Computed values

Q: What does r²SCAN give for Hf5Mg [P-62m]?
A: The stiffness matrix element C11 is 177 GPa, the stiffness matrix element C12 is 56.2 GPa, the stiffness matrix element C13 is 57.7 GPa, the stiffness matrix element C33 is 188 GPa and the stiffness matrix element C44 is 56.7 GPa.

Q: What does r²SCAN give for LuSrIO6 [P-31c]?
A: The density of states effective mass for electrons is 0.66 m₀, the effective density of states for electrons at T = 300 K is 1.4e+19 cm^-3, the energy of the next conduction band above the lowest one is 0.37 eV, the m_h* is 5.0 m₀, the effective hole mass for density of states calculations is 7.9 m₀ and the valence-band effective DOS at 300 K is 5.6e+20 cm^-3.

Q: What does r²SCAN give for Bi2Pt7MgP2 [I4/mmm]?
A: The real part of the relative permittivity at 633 nm is -6.9 and the imaginary part of the dielectric function at 633 nm is 32.

Q: What does r²SCAN give for Y4AuSe3 [Cmmm]?
A: The C_abs/V of a small sphere in water (400–700 nm) is 27 μm²/μm³ and the C_abs/V of a small sphere in water (700–1350 nm) is 11 μm²/μm³.

Task: estimate the r2SCAN shifted to the HSE06 gap result for alpha-AlF3.
Answer: threshold energy for direct absorption of 1 per micrometer 10.99 eV, calculated onset–gap separation (E_onset − E_gap) 0.48 eV, threshold energy for direct absorption of 10 per micrometer 11.35 eV, absorption coefficient at 589 nm from direct transitions 0.00 per μm and theoretical maximum power conversion efficiency of a 0.5 μm thick solar cell from direct absorption 0.0 %

Q: What does r²SCAN give for Nb2P3O12 [C2/c]?
A: The bare intraband plasma frequency ħω_p is 0.55 eV, the lowest bare plasma energy over all polarisations is 0.17 eV, the energy of the lowest plasmon mode is 0.80 eV, the transparency window width above the plasmon energy is 0.00 eV, the opaque-surface solar absorptance α_sol is 89 % and the luminous transmittance T_lum for a 10 nm thin film is 98 %.

Q: What does r²SCAN give for Pt15Mn4Ti [P4/mmm]?
A: The net magnetic moment μ is 0.93 μB/atom.

Task: estimate the r²SCAN result for Sc4Se5S [C2/m].
Answer: bulk-to-shear modulus ratio 1.62, longitudinal wave velocity 4.71 km/s, shear-wave speed c_s 2.74 km/s, average sound velocity 3.04 km/s, Debye temperature T_D 315 K and glass limit of κ_lat 0.69 W/(m K)

Q: What does r²SCAN give for GaNi5Fe6 [Immm]?
A: The bulk elastic modulus is 187 GPa.

Task: estimate the r²SCAN result for Co3S4 [C2/m].
Answer: electron effective mass along the b axis 1.1 m₀, electron effective mass along a direction 22° from the reciprocal axis c* 1.2 m₀ and electron effective mass m_e* at 4° to [10−1] 2.4 m₀

Task: estimate the r²SCAN result for GaSc3N [Pm-3m].
Answer: real part of the relative permittivity at 633 nm 2.4 and imaginary part of the dielectric function at 633 nm 26

Task: estimate the r²SCAN result for Zn2CuMg2 [Pmmn].
Answer: N_3d(E_F) of Cu in states/(eV·Cu atom) 0.047 and N_3d(E_F) of Zn in states/(eV·Zn atom) 0.004

Q: What does r²SCAN give for Sn8PtY4 [Pmm2]?
A: The ρλ product along the least favorable axis is 56.8 ×10⁻¹⁶ Ω m².

Task: estimate the r2SCAN+U result for FeRbF4 [Pbcm].
Answer: net magnetic moment μ 0.00 μB/atom

Q: What does r2SCAN+rVV10 give for Au2SbS2 [C2/m]?
A: The stiffness matrix element C11 is 35.2 GPa, the stiffness matrix element C12 is 22.2 GPa, the stiffness matrix element C13 is 22.8 GPa, the stiffness matrix element C22 is 75.9 GPa, the stiffness matrix element C23 is 37.4 GPa and the stiffness matrix element C33 is 41.4 GPa.

Q: What does HSE06 give for CuFeP2O8 [R3]?
A: The calculated direct band gap is 1.11 eV.

Task: estimate the r²SCAN result for CrAu6Zn2 [P-1].
Answer: volume per atom 16.5 Å3/atom

Task: estimate the HSE06 result for Pb2Cs2BrCl5 [Amm2].
Answer: calculated direct band gap 2.88 eV, calculated band gap including spin-orbit coupling 1.75 eV and calculated E_g^dir (with SOC) 1.75 eV

Q: What does r²SCAN give for SnIn2Zn [P4/mmm]?
A: The interband ε_2 at 0.5 eV is 56, the interband ε_2 at 0.75 eV is 39, the interband ε_2 at 1 eV is 56, the interband ε_2 at 1.25 eV is 55, the interband ε_2 at 1.5 eV is 31 and the interband ε_2 at 2 eV is 22.

Q: What does r2SCAN shifted to the HSE06 gap give for Np3PaNa3S8 [R-3m]?
A: The refractive index for 589 nm light polarised normal to the c axis is 3.00 and the index of refraction for c-polarized light (589 nm) is 2.14.

Q: What does r2SCAN+rVV10 give for EuRaBr4 [C2/c]?
A: The electron mass parallel to the c-axis is 0.33 m₀ and the conduction-band effective mass along the bc-plane normal is 46 m₀.

Task: estimate the r²SCAN result for Ca2MgPt2 [C2/c].
Answer: reflectivity at 450 nm 42 %, reflectivity at 550 nm 54 %, reflectivity at 633 nm 55 % and reflectivity at 650 nm 55 %

Q: What does r²SCAN give for PuCaLi2S4 [I-4m2]?
A: The formation energy is -1.84 eV/atom.

Q: What does r2SCAN+U give for Ca3CoAl4O10 [Pca21]?
A: The average partial charge on calcium by Bader partitioning is 1.62 e, the average partial charge on cobalt by Bader partitioning is 1.29 e, the average partial charge on aluminum by Bader partitioning is 2.56 e and the average partial charge on oxygen by Bader partitioning is -1.64 e.

Q: What does r2SCAN+U give for AmMnTeO6 [C2/c]?
A: The CBM effective mass is 6.40 m₀.

Q: What does r2SCAN+rVV10 give for ScY3La3Se8 [R-3m]?
A: The N_5d(E_F) of La in states/(eV·La atom) is 0.72, the N_4f(E_F) of La in states/(eV·La atom) is 0.18, the N_4d(E_F) of Y in states/(eV·Y atom) is 0.59, the N_3d(E_F) of Sc in states/(eV·Sc atom) is 1.40 and the N_4p(E_F) of Se in states/(eV·Se atom) is 0.061.

Task: estimate the r²SCAN result for Sn8CoCa4 [Pmm2].
Answer: N_3d(E_F) of Ca in states/(eV·Ca atom) 0.36, N_3d(E_F) of Co in states/(eV·Co atom) 1.03, N_5s(E_F) of Sn in states/(eV·Sn atom) 0.055 and N_5p(E_F) of Sn in states/(eV·Sn atom) 0.41

Q: What does r²SCAN give for MgAg5Ga6 [C2/m]?
A: The g(E_F) is 0.30 per eV per atom.

Task: estimate the r²SCAN result for Al4RuNi3 [P4/mmm].
Answer: g(E_F) 0.41 per eV per atom

Task: estimate the r²SCAN result for In14Ca13 [C2/m].
Answer: ρλ product along the least favorable axis 80.8 ×10⁻¹⁶ Ω m²

Task: estimate the r²SCAN result for OsLaNaH6 [F-43m].
Answer: closest Os–H contact distance 1.71 Å, closest La–H contact distance 2.59 Å and closest Na–H contact distance 2.59 Å

Q: What does r²SCAN give for Y8As3PSe4 [R-3m]?
A: The electron occupation of the 4d subshell per yttrium atom is 2.0, the electron occupation of the 4s subshell per arsenic atom is 1.5, the occupied As 4s band centre relative to E_F is -11.50 eV, the electron occupation of the 4p subshell per arsenic atom is 3.9, the occupied As 4p band centre relative to E_F is -3.35 eV and the electron occupation of the 3p subshell per phosphorus atom is 4.0.